Calculated properties

- Ba5(O2)(PO4)3 in P63/m: r2SCAN meta-GGA B_0 70 GPa